{"compound": "Lu4O12Ti3", "space_group": "R-3, No. 148", "system": "biaxial ε∥ = -2%, (0001) plane", "method": "DFT (r2SCAN)", "remark": "doubtful", "electron band mass [m0]": 1.67}
{"compound": "BaO6Ru2Sr", "space_group": "Imm2, No. 44", "method": "WC", "mean density of states in a window of roughly ±0.2 eV centred on EF [states/eV per atom]": 0.515, "spin polarization near the Fermi level [%]": -6.21, "maximum local spin moment [μ_B]": 1.059}
{"compound": "CdHgSe2", "space_group": "R3m", "method": "Stillinger-Weber (force field)", "average volume per atom [Å3/atom]": 28}
{"compound": "19H-carborundum", "system": "biaxial ε∥ = +2%, (10-10) plane", "method": "PW91", "calculated bandgap energy [eV]": 1.7, "measured": "unstrained SiC (6H, P63mc): band gap 2.86 eV (300 K)"}